According to evGW0@r2SCAN, LiAgGa2S4 (space group I-42m) (+2.4% biaxial strain in the (001) plane) has a theoretical band-gap energy of 2.83 eV. At the MACE-MPA-0 (machine-learned potential) level, Hg2MgS3 (space group Cc) (under uniaxial strain of +2.4% in the [010] direction) shows a lowest zone-centre optic mode frequency (negative when imaginary) of 27.05 cm-1. At the LAK level, W2CSi (space group Pmm2) (remark: doubtful: it includes the strain energy of another functional's geometry) shows a heat of formation of 0.25 eV atom⁻¹. According to DFT (PBEsol), MgCd3STe3 (space group R3m) has a bulk modulus B0 of 43 GPa. At the HSE06+D3(BJ) level, ZrSSe (space group P3m1) (+3% (0001) biaxial strain, out-of-plane dimension fixed) shows a theoretical direct gap Eg,dir of 2.002 eV. At the DFT (PBEsol) level, Zn4MgSe2Te3 (space group R3m) (remark: doubtful) shows a static dielectric constant ε0 of 10.9. At the rVV10 level, iodine trifluoride (IF3) (space group Cmc2_1) (1 GPa) shows a distance from F to its farthest first-shell neighbor of 2.523 angstrom and a ΔV/V0 of -5.210 %. According to r2SCAN meta-GGA, GaY4N5 (space group Immm) (cell parameters taken from Sc4GaN5) (remark: without LO-TO splitting) has a top zone-centre optical mode of 774 cm-1. According to PET-OMAD-S (machine-learned potential), Ir2ZrHfAs2 (space group P-4m2) has an atomic volume of 18.8 Å³ per atom. According to HSE06 hybrid DFT, ordered ZrGa0.5Al1.5 (space group R-3m) has a heat of formation of -0.62 eV atom⁻¹. At the r2SCAN+rVV10 level, Lu2HfO5 (space group C2/c) (remark: doubtful) shows a hole eff. mass (directional harmonic avg.) of 2.190 m₀. According to DFT-LDA, TiCoGe (space group P63/mmc) has a near-Fermi-level density of states (DOS, window half-width ≈ 0.2 eV) of 0.793 states/eV per atom.